Simulation summary

We ran r2SCAN + T-matrix on Co replacing Mg (Co_Mg) in cubic magnesium monoxide (No. 225) (charge-neutral, N↑ − N↓ = 3) (remark: not checked against measurements; leaves out scattering by the defect's spin or reorientation) and found that its lowest frequency of resonant phonon scattering, identified from phase shifts, sharp or broad is 6.2 THz. When Cu at an interstitial site (Cu_i) in beta-gallium sesquioxide (No. 12) (q = +1) is calculated with PBEsol (partly with r2SCAN force constants) + T-matrix (remark: not checked against measurements; the defect's scattering is probably a little low; a charged defect's resonance can depend on the cell's size), the lowest frequency of resonant phonon scattering, identified from phase shifts, sharp or broad is 1.9 THz. We ran PBEsol (partly with r2SCAN force constants) + T-matrix on Co replacing C (Co_C) in 4H-carborundum (4H phase, k site of the C sublattice, net charge -1, off-center relaxation of Co to a vacancy–interstitial-type geometry) (remark: not checked against measurements; the defect's scattering is probably a little low; a charged defect's resonance can depend on the cell's size; from a small supercell, whose images affect the defect strongly) and found that its lowest frequency of resonant phonon scattering, identified from phase shifts, sharp or broad is 4.6 THz. We ran r2SCAN + T-matrix on a La substitutional (La_C) in cubic diamond (carbon) (neutral charge state with 1 unpaired electron) (remark: not checked against measurements; leaves out scattering by the defect's spin or reorientation; rough, as its electronic state depends on the k-points; the force constants are rough) and found that its lowest frequency of resonant phonon scattering, identified from phase shifts, sharp or broad is 4.5 THz.